Calculated properties

We ran r2SCAN on Hf3TiFe4 [P4/mmm] and found that its L* (CIELAB colour) is 77, its CIELAB a* is 0.00, its b* value is -2 and its chroma (C*ab) is 2.
When Y4IrPd2 [R-3m] is calculated with r2SCAN, the L* (CIELAB colour) is 74, the CIELAB a* is 4, the b* value is 6 and the chroma (C*ab) is 7.
We ran r2SCAN on SrCu2ZnAl [Imm2] and found that its L* (CIELAB colour) is 89, its CIELAB a* is -2, its b* value is 9 and its chroma (C*ab) is 10.
When Mg2Ni3Si Laves phase is calculated with r2SCAN, the L* (CIELAB colour) is 80, the CIELAB a* is 3, the b* value is 6 and the chroma (C*ab) is 7.
We ran r2SCAN on CaEuPb2 [P4/mmm] and found that its L* (CIELAB colour) is 78, its CIELAB a* is 5, its b* value is 10 and its chroma (C*ab) is 11.
When Sc5TiPt6 [Immm] is calculated with r2SCAN, the L* (CIELAB colour) is 77, the CIELAB a* is 0.00, the b* value is 37 and the chroma (C*ab) is 37.
We ran r2SCAN on MgZrRhPt [F-43m] and found that its L* (CIELAB colour) is 69, its CIELAB a* is 0.00, its b* value is -1 and its chroma (C*ab) is 1.
We ran r2SCAN on Sc2Os5B4 [Pbam] and found that its L* (CIELAB colour) is 76, its CIELAB a* is 0.00, its b* value is 0.00 and its chroma (C*ab) is 0.00.